Computed values

formula  space group  system  theory  result
TaPd$_2$  Fmmm  -  r2SCAN  a 4.743 Å; cell parameter along the b axis 4.744 Å; unit-cell parameter c 8.420 Å; D$_{calc}$ 13.81 g/cm³; nearest-neighbor distance averaged over all atoms 2.738 Å; avg. distance from Ta to its 10 NNs 2.759 Å
ZrTiFe$_2$Ir$_2$Ga$_2$  P$\bar{4}$m2  -  HSE06  a 4.285 Å; unit-cell parameter c 6.088 Å; D$_{calc}$ 11.51 g/cm³; nearest-neighbor distance averaged over all atoms 2.609 Å; avg. distance from Zr to its 8 NNs 2.668 Å
La$_4$SbSe$_3$  Pmmm  S$_\text{Se}$ (site 2 of 2), 1-in-12 replacement  r2SCAN  a 4.398 Å; cell parameter along the b axis 6.225 Å; unit-cell parameter c 8.786 Å; ⟨d$_{NN}$⟩ (dopant site, 6-fold coordination) 3.032 Å; relative variation of the volume per atom -0.535 %
SrBiO$_3$  R3  -  PBEsol  a 5.992 Å; unit-cell parameter c 15.77 Å; D$_{calc}$ 7.000 g/cm³; nearest-neighbor distance averaged over all atoms 2.224 Å; avg. distance from Bi to its 6 NNs 2.259 Å